| Compound | Space group | Case | Theory | Remark | Result |
|---|---|---|---|---|---|
| Ba2ZnSb2 | C2/c | Cd substituting for Zn, 1 in 6 | DFT (PBE) | doubtful: it includes the strain energy of another functional's geometry | energy of substitution 0.04 eV |
| α-Bi2Pd | #12 | - | DFT (PBEsol) | - | shortest nearest-neighbor distance 2.829 Å |
| monoclinic Ag2Cu3Al5 | #12 | (010) surface plane, 4.1 Å film | DFT (PBEsol) | - | work function 4.52 eV |
| orthorhombic InAl2P3 | #44 | - | HSE06 hybrid DFT | - | calculated minimum direct energy gap 2.366 eV |